Computed values

According to DD-PBE0 on HSE06 geometries, a substitutional N impurity at the O site adjacent to an Y monovacancy in cubic yttria (space group Ia3̄) (+1 charge state, spin-1/2, at the Y site with 6 O neighbors at an average distance of 2.28 Å, near-C1 symmetry) has a net unpaired spin on all nitrogen atoms combined of 0.66 electrons, a net unpaired spin on all oxygen atoms combined of 0.32 electrons and a net unpaired spin on all yttrium atoms combined of 0.02 electrons. At the PBEsol on HSE06 geometries level, N on O's site next to N on O's site in rutile SnO2 (space group P42/mnm) (charge 0, spin 1, about C2h symmetry) shows a net unpaired spin on all nitrogen atoms combined of 1.70 electrons, a net unpaired spin on all oxygen atoms combined of 0.33 electrons and a net unpaired spin on all tin atoms combined of -0.03 electrons. At the PBEsol on HSE06 geometries level, a substitutional N impurity at the O site adjacent to a substitutional Y impurity at the Zr site in monoclinic zirconium dioxide (space group P2₁/c) (-1 charge state, spin-1/2, at the O site with 4 Zr neighbors at an average distance of 2.21 Å, near-C1 symmetry) (remark: this charge is never the stable one) shows a net unpaired spin on all nitrogen atoms combined of 0.72 electrons, a net unpaired spin on all oxygen atoms combined of 0.26 electrons, a net unpaired spin on all yttrium atoms combined of 0.03 electrons and a net unpaired spin on all zirconium atoms combined of -0.01 electrons. At the HSE06 hybrid DFT level, a substitutional Pd impurity at the Si site in beta-silicon nitride (space group P6₃/m) (q = -3, S = 1/2, approximately C1 symmetry) shows a net unpaired spin on all nitrogen atoms combined of 0.29 electrons, a net unpaired spin on all palladium atoms combined of 0.66 electrons and a net unpaired spin on all silicon atoms combined of 0.05 electrons. At the r²SCAN on HSE06 geometries level, a N antisite on the O site adjacent to an O antisite on the N site in sinoite (disilicon dinitride oxide) (q = -1, S = 1/2, approximately C1 symmetry) (remark: this charge is never the stable one) shows a net unpaired spin on all nitrogen atoms combined of 0.21 electrons, a net unpaired spin on all oxygen atoms combined of 0.14 electrons and a net unpaired spin on all silicon atoms combined of 0.65 electrons. According to HSE06 hybrid DFT, a substitutional N impurity at the O site adjacent to a substitutional N impurity at the O site in ZrSiO₄ (zirconium silicate) (space group I4₁/amd) (q = -1, S = 1/2, approximately C1 symmetry) (remark: this charge is never the stable one) has a net unpaired spin on all nitrogen atoms combined of 0.91 electrons, a net unpaired spin on all oxygen atoms combined of 0.09 electrons, a net unpaired spin on all silicon atoms combined of 0.01 electrons and a net unpaired spin on all zirconium atoms combined of -0.01 electrons.